First-principles data

Bi₂Se₃ (0001)/tetragonal BaTiO₃ (110) by r2SCAN+rVV10 with HSE06 band edges → E_v(Bi₂Se₃) - E_v(BaTiO₃) 1.07 eV, E_c(Bi₂Se₃) - E_c(BaTiO₃) -1.99 eV
TaRuSb (110)/Gd₂Ti₂O₇ (110) by r2SCAN+rVV10 with HSE06 band edges (remark: 4f levels left out) → E_v(TaRuSb) - E_v(Gd₂Ti₂O₇) 3.67 eV, E_c(TaRuSb) - E_c(Gd₂Ti₂O₇) 0.428 eV
Pnma Sb2Se3(100) on Fm-3m KI(110) by r2SCAN+rVV10 with HSE06 band edges → E_v(Sb₂Se₃) - E_v(KI) 0.714 eV, E_c(Sb₂Se₃) - E_c(KI) -2.66 eV
Mg₃P₂ (110)/MgB₇ (010) by r2SCAN+rVV10 with HSE06 band edges → E_v(Mg₃P₂) - E_v(MgB₇) -0.754 eV, E_c(Mg₃P₂) - E_c(MgB₇) -0.676 eV
Fm-3m Ar(100) on Pca21 ZrO2(100) by r2SCAN+rVV10 with HSE06 band edges → E_v(Ar) - E_v(ZrO₂) -2.83 eV, E_c(Ar) - E_c(ZrO₂) 2.08 eV
R-3m Bi2GeTe4(0001) on P-3m1 SrMg2As2(0001) by r2SCAN+rVV10 with HSE06 band edges → E_v(Bi₂GeTe₄) - E_v(SrMg₂As₂) -0.648 eV, E_c(Bi₂GeTe₄) - E_c(SrMg₂As₂) -2.16 eV
AlGa₃N₄ (010) [wurtzite (11-20)]/WSe₂ (0001) by r2SCAN+rVV10 with HSE06 band edges → E_v(AlGa₃N₄) - E_v(WSe₂) -1.21 eV, E_c(AlGa₃N₄) - E_c(WSe₂) 1.11 eV
hexagonal Si₃N₄ (101̄0)/SrHBr (001) by r2SCAN+rVV10 with HSE06 band edges → E_v(Si₃N₄) - E_v(SrHBr) -0.697 eV, E_c(Si₃N₄) - E_c(SrHBr) 0.317 eV
ZrS₂ (0001)/La₂O₂S (0001) by r2SCAN+rVV10 with HSE06 band edges → E_v(ZrS₂) - E_v(La₂O₂S) -0.452 eV, E_c(ZrS₂) - E_c(La₂O₂S) -2.86 eV
P-4m2 AlGaAs2(001) [zincblende (100)] on Fm-3m NiO(100) by r2SCAN+rVV10 with HSE06 band edges → E_v(AlGaAs₂) - E_v(NiO) 1.57 eV, E_c(AlGaAs₂) - E_c(NiO) -1.31 eV
MoSe₂ (0001)/SrTiO₃ (100) by r2SCAN+rVV10 with HSE06 band edges → E_v(MoSe₂) - E_v(SrTiO₃) 1.70 eV, E_c(MoSe₂) - E_c(SrTiO₃) -0.232 eV
NaCl (100)/Ca₂ZnN₂ (001) by r2SCAN+rVV10 with HSE06 band edges → E_v(NaCl) - E_v(Ca₂ZnN₂) -4.75 eV, E_c(NaCl) - E_c(Ca₂ZnN₂) 0.334 eV
La₂SiO₅ (100)/SrZnF₄ (112) by r2SCAN+rVV10 with HSE06 band edges → E_v(La₂SiO₅) - E_v(SrZnF₄) 3.06 eV, E_c(La₂SiO₅) - E_c(SrZnF₄) 1.65 eV
SrCl₂ (111)/PdP₂O₆ (210) by r2SCAN+rVV10 with HSE06 band edges → E_v(SrCl₂) - E_v(PdP₂O₆) -0.343 eV, E_c(SrCl₂) - E_c(PdP₂O₆) 2.35 eV
cubic CuI (110)/rhombohedral LaAlO₃ (112̄0) by r2SCAN+rVV10 with HSE06 band edges → E_v(CuI) - E_v(LaAlO₃) 2.70 eV, E_c(CuI) - E_c(LaAlO₃) 0.00824 eV
SrTe (100)/TiO₂ (112) [I4₁/amd] by r2SCAN+rVV10 with HSE06 band edges → E_v(SrTe) - E_v(TiO₂) 3.07 eV, E_c(SrTe) - E_c(TiO₂) 1.68 eV
R-3m ScAlCO(11-20) on P42/mnm NiF2(100) by r2SCAN+rVV10 with HSE06 band edges → E_v(ScAlCO) - E_v(NiF₂) 3.29 eV, E_c(ScAlCO) - E_c(NiF₂) -1.53 eV
InGaAs₂ (100) [zincblende (110)]/OsSb₂ (010) by r2SCAN+rVV10 with HSE06 band edges → E_v(InGaAs₂) - E_v(OsSb₂) 0.377 eV, E_c(InGaAs₂) - E_c(OsSb₂) 0.0508 eV
rhombohedral GeTe (112̄0)/hexagonal MoTe₂ (0001) by r2SCAN+rVV10 with HSE06 band edges → E_v(GeTe) - E_v(MoTe₂) 0.463 eV, E_c(GeTe) - E_c(MoTe₂) -0.0407 eV
AlWO₄ (201̄)/AgInS₂ (101) by r2SCAN+rVV10 with HSE06 band edges → E_v(AlWO₄) - E_v(AgInS₂) -1.64 eV, E_c(AlWO₄) - E_c(AgInS₂) -0.766 eV
YN (100)/InF₃ (101̄4) by r2SCAN+rVV10 with HSE06 band edges → E_v(YN) - E_v(InF₃) 4.99 eV, E_c(YN) - E_c(InF₃) -0.384 eV
RbCl (110)/SnS₂ (0001), fit 2 by r2SCAN+rVV10 with HSE06 band edges → E_v(RbCl) - E_v(SnS₂) 0.129 eV, E_c(RbCl) - E_c(SnS₂) 4.14 eV
SrMg₂N₂ (101̄1)/MoSe₂ (0001), fit 2 by r2SCAN+rVV10 with HSE06 band edges → E_v(SrMg₂N₂) - E_v(MoSe₂) 0.453 eV, E_c(SrMg₂N₂) - E_c(MoSe₂) 2.00 eV
SrCu₂O₂ (100)/4H SiC (112̄0) by r2SCAN+rVV10 with HSE06 band edges → E_v(SrCu₂O₂) - E_v(SiC) -0.831 eV, E_c(SrCu₂O₂) - E_c(SiC) -0.880 eV